With ωB97M-V//ωB97X-D3(BJ), we obtain for gaseous SiMe2I2 (name: diiododimethylsilane) (remark: not checked against measurements) an IE_v of 9.19 eV, an AIE (cation rearranges) of 8.82 eV, an EA (adiabatic) of 0.72 eV and a VDE (anion) of 2.18 eV. Calculations on an O atom (neighbours Ga at 1.87 Å (which has 4 O), Zn at 1.97 Å (4 O), Zn at 2.07 Å (5 O), In at 2.36 Å (6 O)) in amorphous In-Ga-Zn-O (In:Ga:Zn = 2:2:1) (defect-free, quenched sample 7) with r2SCAN ΔSCF (remark: not checked against measurements; a learned potential made the glass) yield an O 1s core-level binding energy shift relative to the O average in the defect-free film of 0.26 eV. With harmonic transition-state theory on RPBE//rev-vdW-DF2, we obtain for decomposition of adsorbed Ru(C2H5)(CO)2 to adsorbed Ru(CO)2 and adsorbed C2H5 on the Ru(10-11) surface (remark: the barrier may be far too high, as the path may not begin at the reactant's lowest pose) a lg(k_fwd/s⁻¹) at 200 °C of 8.4, a lg(k_fwd/s⁻¹) at 300 °C of 9.3, a lg(k_fwd/s⁻¹) at 400 °C of 10.0 and a log10(k_rev/s⁻¹) at 300 °C, per site at unit coverages of 8.6. With r2SCAN+rVV10//rev-vdW-DF2, we obtain for CH2C(CH)CH2 adsorbed on N-terminated ε-TaN(10-11) (remark: the same calculation in rev-vdW-DF2 missed its lab check) a formation energy (reference species: CH4(g), H2(g)) of 2.77 eV. Calculations on the H3PO4-aided reaction of Si(NHSiH3)2F-NHSiH3 (SiN cluster model) with liquid water to break the Si-N bond (3 further explicit waters, etchant at 1 mol/L, associative path) with ωB97M-V/C-PCM//B3LYP-D4 (remark: this method missed its lab check) yield a ΔG of the reactant complex vs. separated reactants (25 °C) of 34.6 kJ/mol, a ΔG(INT1, adduct) at 25 °C relative to separated reactants of 37.1 kJ/mol, a Gibbs free energy of TS2 (2 H transfers) relative to the separated reactants at 25 °C of 47.0 kJ/mol, a Gibbs free energy of the second intermediate (adduct) relative to the separated reactants at 25 °C of 14.0 kJ/mol, a relative Gibbs energy of the third transition state (hydrogen transfer, 25 °C, separated reactants = 0) of 49.8 kJ/mol and a G_rel of the 3rd intermediate (adduct, T = 25 °C, zero at isolated reactants) of 18.6 kJ/mol. Calculations on the reaction O-H* + Hf(OiPr)4 → O-Hf(OiPr)3* + iPrOH (Hf(OiPr)4 = tetraisopropoxohafnium) on (0001) surface of β-Si3N4 with 6.0 OH and 6.0 NH groups per square nanometre (1.50 nm² cell) with r2SCAN+rVV10 (remark: this method missed its lab check on barriers; the slab has a lower form) yield an energy barrier with respect to the adsorbed state of 0.39 eV and a transition-state energy referenced to the reactants at infinite separation of -1.32 eV. With LAK on r2SCAN geometries, we obtain for an O atom (bonded to 3 In and 1 Zn; 2.37 Å from the defect) at interstitial H (charge -1; as a hydroxyl; nearest metals In at 2.7 Å, In at 2.8 Å, In at 2.9 Å, Ga at 2.9 Å and Zn at 3.1 Å) in amorphous In-Ga-Zn-O (In:Ga:Zn = 3:1:1) (remark: such values missed their lab check; a learned potential made the glass; it may ionize in a larger cell; metals trap two of the electrons, and in HSE06 such forms are almost never as stable as charge +1; includes a lasting rearrangement of the glass) a C_Q (e²qQ/h) of ¹⁷O of 4.32 MHz. Calculations on the reaction RuO2(OH)(μ-O)* + H2 → RuHO2(μ-O)* + H2O on methylated amorphous SiO2 (a model of SiOCH), with 2.8 Si-CH3 and 1.4 OH per nm², carrying the product of C-H* + RuO4 → C-(RuO4·H)* (1.45 nm² cell) with optB88-vdW//r2SCAN+rVV10 (remark: not checked against measurements; one patch of a glass that a learned potential made; the gaseous product is hardly bound there; the slab may have a lower form) yield a ΔEr for forming the adsorbed products from the non-interacting reactants of 0.36 eV. Calculations on a surface Si atom (bonded to 3 Si, and to Ta of the adsorbate; 0.2 Å below the adsorbate-free surface's top heavy atom) beside reacted Ta(NMe2)5 (split into C6H18N3Ta (on Si) and 2 × C2H6N (on Si)) on bare Si(100), with buckled dimers (p(2×2)) (coverage 0.85 per nm²) with r2SCAN+rVV10 (remark: other products may be lower) yield a minimum Si–Si bond length of 2.37 Å, a longest Si–Si bond length of 2.45 Å and a Si–Ta(ads) bond length of 2.65 Å. Calculations on an O atom (bonded to 4 In; 3.44 Å from the defect) at interstitial H (charge -1; as a hydroxyl; nearest metals In at 2.4 Å, In at 2.5 Å, In at 2.6 Å, In at 2.8 Å and In at 3.1 Å) in amorphous In2O3 with r2SCAN (remark: such values missed their lab check; a learned potential made the glass; the structure isn't a minimum in HSE06; metals trap two of the electrons, and in HSE06 such forms are almost never as stable as charge +1; includes a lasting rearrangement of the glass) yield a C_Q (e²qQ/h) of ¹⁷O of 2.92 MHz and an electric field gradient asymmetry parameter of 0.55. With HSE06-D3//r2SCAN+rVV10, we obtain for EtOH adsorbed on fluorinated monoclinic HfO2(-111), with 18.3 F per nm² (coverage 0.76 per nm², intact) (remark: not checked against measurements; the surface is metastable, as it has a lower form; a bond of the surface opens) an adsorption energy E_ads (negative = exothermic) of -1.43 eV. With r2SCAN, we obtain for a regular Si-Si bond with added 2 H near the interface of SiO2 on Si(001) (0.2 Å into the amorphous SiO2 from interface 2) (remark: one site in one model; one charge is only metastable; the passivant doesn't stay bonded at the defect; the same calculation in HSE06 missed its lab check) a +2/0 trap level above the silicon valence band edge of -0.90 eV. Calculations on tetragonal (P42/nmc) ZrO2 with La on 6.25% of the cation sites and compensating vacancies on 1.56% of the O sites (clamped to the polar phase's (111) plane at -1% biaxial strain, in its own lowest orientation, one quasi-random Zr30La2O63 cell) with r2SCAN+rVV10 yield an average Bader charge per La atom of 2.15 e, an average Bader charge per Zr atom of 2.69 e and an average Bader charge per O atom of -1.35 e. With LC-ωPBE-D3(BJ)/SMD//B3LYP-D4, we obtain for the aqueous cleavage of the Si-O bond of Si(OPO(OH)2)(OSiH3)2-OSiH3 (a cluster model of SiO2) by water (3 further explicit waters, in pure water, associative path) (remark: this method missed its lab check; the change with temperature is unreliable) a log10 of the Eyring rate constant per bond (s⁻¹) in pure water at 80 °C of 3.1 and a log10 of the Eyring rate constant per bond (s⁻¹) in pure water at 160 °C of 4.5. With transition-state theory on r2SCAN+rVV10, we obtain for tetrakis(dimethylamido)hafnium adsorbed on a full inhibitor layer of acetylacetone (enol) (bound by Hacac → C5H7O2* + ½ H2; 2.4 per nm²), less one molecule per cell, on clean (111) facet of Pt (1.67 nm² cell) (remark: not checked against measurements; with estimated vibrations) an Arrhenius desorption activation energy of the intact molecule at 250 °C of 1.22 eV, a log10 of the frequency factor for molecular desorption in s⁻¹ at 250 °C of 19.1, a log10 k_des (k_des in s⁻¹) for desorption of the intact molecule at 150 °C of 4.5, a log10 k_des (k_des in s⁻¹) for desorption of the intact molecule at 250 °C of 7.3 and a log10 k_des (k_des in s⁻¹) for desorption of the intact molecule at 350 °C of 9.2. With r2SCAN+rVV10, we obtain for a vacuum-separated Hf0.5Zr0.5O2 (101) slab containing 8 cation planes and constructed from the non-centrosymmetric orthorhombic structure (space group Pca2_1) (polar axis c, Hf and Zr in alternate planes, with 1 × (NH2⁻ added on the positive face and H⁺ added on the negative face) per 37 Å² cell) (remark: not checked against measurements) a mean bond distance to the cations for 2-coordinate NH2 on the positively polarised face of 2.33 Å, an average Bader charge qB of NH2 bridging 2 cations on the positively polarised face of -0.61 e, a ⟨M–O⟩ bond length of 2-coordinated O at the positive polar (P⁺) termination of 2.03 Å, a mean Bader charge qB of μ_2-O at the surface on the positive side of the polarization of -1.29 e, a ⟨M–O⟩ bond length of 3-coordinated O at the positive polar (P⁺) termination of 2.13 Å and a mean Bader charge qB of μ_3-O at the surface on the positive side of the polarization of -1.33 e.